DFT results

Conduction electrons in MgSe$_{2}$Zn (I-42d) was studied in HSE06 + spin-orbit coupling, where its Seebeck coefficient at 900 K and a carrier concentration of 1e+18 cm⁻³ equals -416 μV/K, its Seebeck coefficient at 900 K and a carrier concentration of 1e+19 cm⁻³ equals -226 μV/K and its Seebeck coefficient at 900 K and a carrier concentration of 1e+20 cm⁻³ equals -80 μV/K.
Conduction electrons in As$_{2}$CuGa$_{3}$Se$_{2}$ (P-4m2) was studied in r2SCAN + spin-orbit coupling (remark: The undoped crystal's own electrons and holes change the coefficient by 10 μV/K or more up to 10¹⁸ per cm³ at 600 K and up to 10¹⁹ at 900 K, and the second set's often at heavier doping and lower temperature too. Those values hang on the gap, and on giving electrons and holes the same relaxation time. r2SCAN usually makes a gap too narrow. HSE06 gives these bands a gap of 0.91 eV), where its Seebeck coefficient at 900 K and a carrier concentration of 1e+18 cm⁻³ equals -155 μV/K, its Seebeck coefficient at 900 K and a carrier concentration of 1e+19 cm⁻³ equals -168 μV/K and its Seebeck coefficient at 900 K and a carrier concentration of 1e+20 cm⁻³ equals -131 μV/K.
Conduction electrons in Al$_{3}$Cs$_{2}$F$_{12}$Li (R-3m) was studied in HSE06 + spin-orbit coupling, where its Seebeck coefficient at 900 K and a carrier concentration of 1e+18 cm⁻³ equals -547 μV/K, its Seebeck coefficient at 900 K and a carrier concentration of 1e+19 cm⁻³ equals -350 μV/K and its Seebeck coefficient at 900 K and a carrier concentration of 1e+20 cm⁻³ equals -166 μV/K.
Within HSE06 + spin-orbit coupling, holes in TaRhGe (Pnma) is found to have a Seebeck coefficient at 900 K and a carrier concentration of 1e+18 cm⁻³ of 7 μV/K, a Seebeck coefficient at 900 K and a carrier concentration of 1e+19 cm⁻³ of 8 μV/K, a Seebeck coefficient at 900 K and a carrier concentration of 1e+20 cm⁻³ of 10 μV/K and a Seebeck coefficient at 900 K and a carrier concentration of 1e+21 cm⁻³ of 28 μV/K.
Within HSE06 + spin-orbit coupling, electrons in Ba2MgSi2O7 (C2/c) is found to have a Seebeck coefficient at 900 K and a carrier concentration of 1e+18 cm⁻³ of -534 μV/K, a Seebeck coefficient at 900 K and a carrier concentration of 1e+19 cm⁻³ of -337 μV/K and a Seebeck coefficient at 900 K and a carrier concentration of 1e+20 cm⁻³ of -155 μV/K.
Mobile holes (h⁺) in cubic Cl$_{3}$CsSr was studied in r2SCAN + spin-orbit coupling, where its Seebeck coefficient at 900 K and a carrier concentration of 1e+18 cm⁻³ equals 849 μV/K, its Seebeck coefficient at 900 K and a carrier concentration of 1e+19 cm⁻³ equals 650 μV/K, its Seebeck coefficient at 900 K and a carrier concentration of 1e+20 cm⁻³ equals 452 μV/K and its Seebeck coefficient at 900 K and a carrier concentration of 1e+21 cm⁻³ equals 254 μV/K.
Electrons in CuMg2GaSe4 (I-42m) was studied in HSE06 + spin-orbit coupling, where its Seebeck coefficient at 900 K and a carrier concentration of 1e+18 cm⁻³ equals -420 μV/K, its Seebeck coefficient at 900 K and a carrier concentration of 1e+19 cm⁻³ equals -231 μV/K and its Seebeck coefficient at 900 K and a carrier concentration of 1e+20 cm⁻³ equals -96 μV/K.
Holes in WO2(SeO3) (Cc) was studied in HSE06 + spin-orbit coupling, where its Seebeck coefficient at 900 K and a carrier concentration of 1e+18 cm⁻³ equals 749 μV/K, its Seebeck coefficient at 900 K and a carrier concentration of 1e+19 cm⁻³ equals 551 μV/K, its Seebeck coefficient at 900 K and a carrier concentration of 1e+20 cm⁻³ equals 353 μV/K and its Seebeck coefficient at 900 K and a carrier concentration of 1e+21 cm⁻³ equals 160 μV/K.
Mobile holes (h⁺) in BeCdGe$_{2}$P$_{4}$ (I-4) was studied in r2SCAN + spin-orbit coupling, where its Seebeck coefficient at 900 K and a carrier concentration of 1e+18 cm⁻³ equals 671 μV/K, its Seebeck coefficient at 900 K and a carrier concentration of 1e+19 cm⁻³ equals 477 μV/K, its Seebeck coefficient at 900 K and a carrier concentration of 1e+20 cm⁻³ equals 287 μV/K and its Seebeck coefficient at 900 K and a carrier concentration of 1e+21 cm⁻³ equals 135 μV/K.
Within HSE06 + spin-orbit coupling, mobile holes (h⁺) in ReTe$_{2}$ (P-1) is found to have a Seebeck coefficient at 900 K and a carrier concentration of 1e+18 cm⁻³ of 309 μV/K, a Seebeck coefficient at 900 K and a carrier concentration of 1e+19 cm⁻³ of 444 μV/K, a Seebeck coefficient at 900 K and a carrier concentration of 1e+20 cm⁻³ of 271 μV/K and a Seebeck coefficient at 900 K and a carrier concentration of 1e+21 cm⁻³ of 89 μV/K.
Mobile holes (h⁺) in C$_{2}$LaRh (P4$_{1}$) was studied in HSE06 + spin-orbit coupling, where its Seebeck coefficient at 900 K and a carrier concentration of 1e+18 cm⁻³ equals 44 μV/K, its Seebeck coefficient at 900 K and a carrier concentration of 1e+19 cm⁻³ equals 55 μV/K, its Seebeck coefficient at 900 K and a carrier concentration of 1e+20 cm⁻³ equals 140 μV/K and its Seebeck coefficient at 900 K and a carrier concentration of 1e+21 cm⁻³ equals 95 μV/K.
Conduction electrons in Hg$_{3}$SSe$_{2}$ (Cc) was studied in r2SCAN + spin-orbit coupling (remark: The undoped crystal's own electrons and holes change the coefficient by 10 μV/K or more up to 10¹⁸ per cm³ at 300 K, up to 10¹⁹ at 600 K and up to 10¹⁹ at 900 K, and the second set's often at heavier doping and lower temperature too. Those values hang on the gap, and on giving electrons and holes the same relaxation time. r2SCAN can close a real gap. HSE06 gives these bands no gap), where its Seebeck coefficient at 900 K and a carrier concentration of 1e+18 cm⁻³ equals -37 μV/K, its Seebeck coefficient at 900 K and a carrier concentration of 1e+19 cm⁻³ equals -56 μV/K and its Seebeck coefficient at 900 K and a carrier concentration of 1e+20 cm⁻³ equals -66 μV/K.